Computed values

compound  system  method  remark  s-like net spin within the atom's PAW radius [electrons]  p contribution to the atom's net spin in its projector augmented-wave (PAW) sphere [electrons]  d spin density integrated over the atom's PAW sphere [electrons]
amorphous InGaZnO4 with a low mass density of 5.24 g cm⁻³  In atom (neighbours O at 2.03, 2.09, 2.14, 2.19 and 2.34 Å; H at 2.29 Å; nearest metal Ga at 2.99 Å; 2.29 Å from the defect) at interstitial H (charge 0; as H on metal; nearest metals In at 2.3 Å, Ga at 3.1 Å, In at 3.1 Å, Zn at 3.2 Å and In at 3.2 Å)  LAK on r²SCAN geometries  a learned potential made the glass; this form is never the stable one in HSE06  -0.010  -0.001  0.011